{"compound": "silica (SiO2)", "space_group": "I41/amd, tetragonal", "system": "ε_[100] = -1%, uniaxial", "method": "non-SCC DFTB (tight binding)", "energy relative to the unstrained structure [meV atom⁻¹]": 0.665, "uniaxial tensile stress (negative in compression) [GPa]": -1.113}
{"compound": "Si5Ge3Sn2", "space_group": "Cm", "system": "-0.75% uniaxial strain along [001]", "method": "DFT-PBEsol", "energy relative to the unstrained structure [meV atom⁻¹]": 0.612, "uniaxial tensile stress (negative in compression) [GPa]": -1.051}
{"compound": "wurtzite cadmium selenide", "space_group": "P63mc, hexagonal", "system": "ε_[1-100] = +1.2%, uniaxial", "method": "MACE-MPA-0+D3(BJ) (machine-learned potential)", "energy relative to the unstrained structure [meV atom⁻¹]": 0.425, "uniaxial tensile stress (negative in compression) [GPa]": 0.398}
{"compound": "stannite copper zinc silicon sulfide", "system": "(110) biaxial strain, ε = -0.8%", "method": "PET-OMat-S (machine-learned potential)", "energy relative to the unstrained structure [meV atom⁻¹]": 1.068, "average in-plane stress (tensile positive) [GPa]": -1.181}
{"compound": "cobalt (Co)", "space_group": "Fm-3m, cubic", "system": "-3% uniaxial deformation along [001], cell otherwise fixed", "method": "DFT-PBEsol", "remark": "doubtful", "energy relative to the unstrained structure [meV atom⁻¹]": 9.786}
{"compound": "TiTaPt2AlCu3", "space_group": "Pmm2, orthorhombic", "system": "(001) biaxial strain, ε = -3%", "method": "MACE-MPA-0 (machine-learned potential)", "energy relative to the unstrained structure [meV atom⁻¹]": 14.35, "average in-plane stress (tensile positive) [GPa]": -5.553}
{"compound": "CaZrSiGeO7", "space_group": "P1", "system": "-2.4% biaxial strain in the (001) plane", "method": "DFT-PBEsol", "energy relative to the unstrained structure [meV atom⁻¹]": 10.45, "average in-plane stress (tensile positive) [GPa]": -5.195}
{"compound": "W5Mo7", "space_group": "P2/m, monoclinic", "system": "(001) biaxial strain, ε = -2%", "method": "DFT-PBEsol", "energy relative to the unstrained structure [meV atom⁻¹]": 20.43, "average in-plane stress (tensile positive) [GPa]": -10.50}
{"compound": "cubic cesium lead chloride", "space_group": "Pm-3m, cubic", "system": "ε_[110] = +3%, uniaxial", "method": "DFT-PBEsol", "energy relative to the unstrained structure [meV atom⁻¹]": 1.543, "uniaxial tensile stress (negative in compression) [GPa]": 0.505}
{"compound": "lanthanum zirconate (La2Zr2O7)", "space_group": "Fd-3m, cubic", "system": "(111) biaxial strain, ε = +1.2%", "method": "DFT-r2SCAN", "energy relative to the unstrained structure [meV atom⁻¹]": 4.042, "average in-plane stress (tensile positive) [GPa]": 3.681}
{"compound": "C15 ZrFe2", "space_group": "Fd-3m, cubic", "system": "(001) biaxial strain, ε = -1.5%", "method": "EAM (force field)", "energy relative to the unstrained structure [meV atom⁻¹]": 6.685, "average in-plane stress (tensile positive) [GPa]": -5.256}
{"compound": "B1 cadmium telluride", "system": "ε_[001] = +1.6%, uniaxial", "method": "CHGNet 0.3.0 (machine-learned potential)", "energy relative to the unstrained structure [meV atom⁻¹]": 0.124, "uniaxial tensile stress (negative in compression) [GPa]": -0.017}
{"compound": "ordered Ag2ZnSn0.5Si0.5O4", "space_group": "P1, triclinic", "system": "biaxially strained by -2.4% in the (100) plane, cell otherwise fixed", "method": "DFT-r2SCAN", "energy relative to the unstrained structure [meV atom⁻¹]": 12.78, "average in-plane stress (tensile positive) [GPa]": -6.059}
{"compound": "TiCoPtAl", "space_group": "Pmma, orthorhombic", "system": "ε_[010] = +1.5%, uniaxial", "method": "EAM (force field)", "energy relative to the unstrained structure [meV atom⁻¹]": 0.850, "uniaxial tensile stress (negative in compression) [GPa]": 1.272}
{"compound": "MgHg7S4Se4", "space_group": "P3m1", "system": "-1.2% biaxial strain in the (11-20) plane", "method": "DFT-r2SCAN", "energy relative to the unstrained structure [meV atom⁻¹]": 1.631, "average in-plane stress (tensile positive) [GPa]": -0.775}
{"compound": "Pb3Cd2Se5", "space_group": "R-3m, rhombohedral", "system": "+2% uniaxial deformation along [11-20], cell otherwise fixed", "method": "SevenNet-0 (machine-learned potential)", "energy relative to the unstrained structure [meV atom⁻¹]": 2.279, "uniaxial tensile stress (negative in compression) [GPa]": 1.295}